Simulation summary

r²SCAN + a Boltzmann size-effect model predicts that YIr2Si2 (space group I4/mmm) ((111) top surface, current along [1-10], single crystal with fully diffuse surfaces) (remark: not checked against measurements; its bulk resistivity comes from a calculation that missed its lab check) has a 295 K resistivity of a square nanowire, 5 nm × 5 nm cross-section of 68.7 μΩ cm, a 295 K resistivity of a square nanowire, 10 nm × 10 nm cross-section of 46.7 μΩ cm and a 295 K resistivity of a square nanowire, 20 nm × 20 nm cross-section of 35.4 μΩ cm.

B3LYP-D4/C-PCM predicts that the first transition state in the aqueous cleavage of the Sn-O bond of Sn(OH)3-OIn(OH)2(H2O) (a cluster model of an oxide of In, Ga, Zn or Sn, such as IGZO or ITO) by HCl (3 further explicit waters, etchant at 1 mol/L, its parts already together, a path on which the metal first binds the new group; at this point: Sn-Cl forms) has a Sn–O distance to the leaving group of 2.131 Å, an unsigned wavenumber of the imaginary mode of 69 cm-1, a forming Sn–Cl bond distance of 3.284 Å and an entering group–reaction centre–leaving group angle of 69 degrees.

LAK on r²SCAN geometries predicts that an O atom (bonded to 1 In and 2 Ga at 1.88 to 2.14 Å) in a-InGaZnO (In:Ga:Zn = 2:2:1) (sample 6, generated by quenching, no defect introduced) (remark: such values missed their lab check; a learned potential made the glass) has a ¹⁷O C_Q of 5.83 MHz.

RPBE//rev-vdW-DF2 gives the reaction Rh(Me-amd)* + O* → Rh* + CH3NC(CH3)(O)NCH3* on Rh(111) (Me-amd: N,N'-dimethylacetamidinate) (remark: this method puts whole depositions too far uphill) a ΔE_rxn (species adsorbed separately) of 1.17 eV.

HSE06 on r²SCAN geometries gives an O atom (bonded to 1 In and 2 Ga at 1.82 to 2.08 Å) in amorphous In-Ga mixed oxide with a molar In-to-Ga ratio of 1:5 (sample 1, generated by quenching, no defect introduced) (remark: such values missed their lab check; a learned potential made the glass) a ¹⁷O C_Q of 4.93 MHz.

DFT-r2SCAN gives interstitial fluorine in amorphous indium gallium oxide (In:Ga = 3:1) (site occupied as fluoride at defect charge -1, F lying 2.02 Å from one Ga and 2.39 and 2.44 Å from two In cations, electron chemical potential at the CBM, ½F2 reference state) (remark: a learned potential made the glass; not checked against measurements; one site in one model) an E^f (q = -1) of -2.52 eV.

r²SCAN+rVV10 gives tetragonal (P42/nmc) ZrO2 with Y on 6.25% of the cation sites and Ta on 6.25% of the cation sites (clamped to the polar phase's (001) plane at -2% biaxial strain, in its own lowest orientation, one quasi-random Zr28Y2Ta2O64 cell) an average dynamical charge of Y, Born (transverse) of 4.02 e, an average dynamical charge of Zr, Born (transverse) of 5.45 e, an average dynamical charge of Ta, Born (transverse) of 6.14 e and an average dynamical charge of O, Born (transverse) of -2.70 e.

DFT-PBEsol gives the P_i defect in nickel monosilicide (space group Pnma) (remark: not checked against measurements; a host atom left its site as it relaxed) a formation energy relative to the most stable P site in the extreme Ni-rich limit, where a native defect has zero formation energy of 5.04 eV, a formation energy relative to the most stable P site in the extreme Si-rich limit, where a native defect has zero formation energy of 2.97 eV and a formation energy relative to the most stable P site, at the midpoint of the chemical potential range of 4.00 eV.

r²SCAN-D4//PBE0-D3(BJ) predicts that the gas-phase reaction Bi(nPr)Cl2 → BiCl2 + nPr (remark: not checked against measurements) has a BDE at 298 K of 182.3 kJ mol⁻¹.

rev-vdW-DF2 predicts that the reaction PtCl2(CO)2* + SiH3* → PtCl(CO)2* + SiH3Cl* on Si-terminated PtSi(011) (axes b < a < c) (remark: the barrier may be far too high, as the path may not begin at the reactant's lowest pose; further bonds break past the saddle) has a platinum-chlorine distance in the activated complex (bond being broken) of 2.95 Å, a d_TS(Cl-Si), forming bond of 2.16 Å, an imaginary frequency of the transition state (magnitude, rigid slab) of 18 cm-1, a Bader charge on the adsorbate in the transition state (net) of -0.88 e and a ZPE correction to E_a,fwd of 0.04 eV.

r²SCAN on r²SCAN+rVV10 geometries predicts that a C atom (bonded to 2 H and 2 C; one of 2 alike) of intact adsorbed BuSH on Ir(111), with a quarter layer of O in fcc hollows (2×2) (coverage 0.98 per nm²) has a net Bader charge of the carbon atom in the ground state of 0.03 e and a range (max − min) of C 1s shifts over like atoms in the initial-state approximation of 0.26 eV.

DFT-r2SCAN predicts that ZrO2 (Pca2₁) doped with Si at 6.25% of the cation sublattice (0 GPa, Zr30Si2O64 quasirandom supercell, single configuration, single domain, 1-axis on the long axis, 3-axis on the polarization vector as defined from cubic fluorite) (remark: not checked against measurements; the polar phase is strongly distorted) has a C44 of 76 GPa, a C55 of 19 GPa and a C66 of 79 GPa.

DFT-r2SCAN gives V_Si near SiO2/4H-SiC on the polar (0001) and (000-1) faces (6.4 Å into the 4H-SiC from interface 2, the C face, (000-1), of 4H-SiC against SiO2, at a site bonded to 4 C, Fermi level at the VBM of 4H-SiC, against Si) (remark: one site in one model; the defect moves or rebonds away from this site; not checked against measurements) a defect formation energy E_f for q = +2 of 4.81 eV and a defect formation energy E_f for q = +1 of 5.71 eV.

ωB97M-V/SMD//B3LYP-D4 with 12 explicit outer waters plus a DLPNO-CCSD(T) correction found without them predicts that H2O uptake by the [AsO2(HO2)2]⁻ anion in aqueous solution yielding the [AsO2(HO2)2(OH)]²⁻ dianion and H⁺ (ligand, in any protonation state: peroxide) (remark: the same calculation in ωB97M-V/SMD missed its lab check; the method's mean absolute error on like measurements is 1.9 log units; a structure keeps a stray imaginary mode) has an acid dissociation constant (pKa) at 25 °C of 13.2.

ωB97M-V/C-PCM//B3LYP-D4 gives the aqueous cleavage of the Si-O bond of Si(OH)3-OSiH3 (a cluster model of SiO2) by water (helped by ethylenediamine) (3 further explicit waters, etchant at 1 mol/L, an alternative to the lowest path found, associative path) (remark: this method missed its lab check) a ΔG‡ at 25 °C (maximum rise in G from the reactants or any prior minimum) of 64.5 kJ mol⁻¹.

rev-vdW-DF2 gives surface-bound SiCl3 on silicon-terminated TaSi2(10-12) a closest Si(ads)–Ta(surf) contact of 2.63 Å and a maximum Cl–Si bond distance in the adsorbate of 2.12 Å.

r²SCAN+rVV10 gives a free-standing (011) film of 8 cation layers cut from polar orthorhombic (Pca21) Hf0.5Zr0.5O2 (polar axis c, Hf and Zr in alternate planes, with 5 H2O taken up on each face per 37 Å² cell) (remark: not checked against measurements) a mean Bader charge of the cations in cation layer 1 from the face the polarization points toward of 2.68 e, a mean Bader charge of the cations in cation layer 2 from the face the polarization points toward of 2.68 e, a mean Bader charge of the cations in cation layer 3 from the face the polarization points toward of 2.66 e, a mean Bader charge of the cations in cation layer 4 from the face the polarization points toward of 2.67 e, a mean Bader charge of the cations in cation layer 5 from the face the polarization points toward of 2.67 e and a mean Bader charge of the cations in cation layer 6 from the face the polarization points toward of 2.67 e.

r²SCAN-D4//ωB97X-D3(BJ) gives gaseous RuOF⁻ (quintet, anion of: fluorooxoruthenium) (remark: a ground state's spin is unsure) a spin-state splitting E_triplet − E_quintet (no ZPE) of 0.26 eV.

harmonic transition-state theory on RPBE//rev-vdW-DF2 predicts that the fragmentation of adsorbed SiI2N(CH3)2 into N(CH3)2 and SiI2 adspecies on Si-terminated Mo3Si(110) has a log10(k_1/s⁻¹), forward step, T = 200 °C of 2.6, a log10(k_1/s⁻¹), forward step, T = 300 °C of 4.2, a log10(k_1/s⁻¹), forward step, T = 400 °C of 5.3 and a log10 k_b (s⁻¹ per site, unit coverages) at 300 °C of 9.3.

HSE06 on r²SCAN geometries predicts that an O atom (neighbours Zn at 2.01 Å (which has 5 O), In at 2.11 Å (5 O), In at 2.12 Å (5 O), Ga at 2.15 Å (5 O); 2.77 Å from the defect) at an O vacancy (charge +2; the missing O was bonded to 2 In and 1 Ga; nearest metals In at 2.3 Å, In at 2.3 Å, Ga at 2.4 Å, Zn at 2.6 Å and Zn at 3.4 Å) in a-InGaZnO (In:Ga:Zn = 4:2:3) (remark: such values missed their lab check; a learned potential made the glass; the sign means little, as η is near 1) has a ¹⁷O C_Q of -2.86 MHz and an electric-field-gradient (EFG) asymmetry η of 0.80.

harmonic transition-state theory on RPBE//rev-vdW-DF2 gives the reaction cyclo[C(CH2CH3)CH2CH2CHCH]* → EtCpH* + H* on Ru(10-11) (EtCpH: 1-ethylcyclopentadiene) a log10(k_1/s⁻¹), forward step, T = 200 °C of 12.4, a log10(k_1/s⁻¹), forward step, T = 300 °C of 12.6, a log10(k_1/s⁻¹), forward step, T = 400 °C of 12.7 and a log10 k_b (s⁻¹ per site, unit coverages) at 300 °C of 9.3.

transition-state theory on r²SCAN+rVV10 gives MoO2Cl2 adsorbed on a full inhibitor layer of ethanol (bound by EtOH + OH* → C2H5O* + H2O; 4.5 per nm²), less one molecule per cell, on monoclinic ZrO2(-111), hydroxylated (4.5 bridging OH per nm²) (supercell area of 1.33 nm²) (remark: not checked against measurements; with estimated vibrations) an Arrhenius desorption activation energy of the intact molecule at 400 °C of 2.14 eV, a log10(A_des / s⁻¹) for molecular desorption at 400 °C of 18.7, a log10 of the molecular desorption rate constant in s⁻¹ at 250 °C of -2.0, a log10 of the molecular desorption rate constant in s⁻¹ at 400 °C of 2.6 and a log10 of the molecular desorption rate constant in s⁻¹ at 550 °C of 5.5.

HSE06 on r²SCAN geometries gives an O atom (bonded to 1 In and 2 Ga; 3.85 Å from the defect) at interstitial H (charge +1; as a hydroxyl; nearest metals Ga at 2.5 Å, In at 2.7 Å, Zn at 2.7 Å, In at 2.9 Å and Ga at 2.9 Å) in a-InGaZnO (In:Ga:Zn = 1:2:1) (remark: such values missed their lab check; a learned potential made the glass) a ¹⁷O C_Q of 5.52 MHz.

r²SCAN+rVV10 with HSE06 band edges predicts that the B_i defect in rhombohedral bismuth telluride (space group R-3m) (remark: a lower state may be missing; spin-orbit coupling matters here, and is left out; this method missed its lab check) has an E(+3/+1) - E_VBM of 0.47 eV and an E_CBM - E(+3/+1) of 0.38 eV.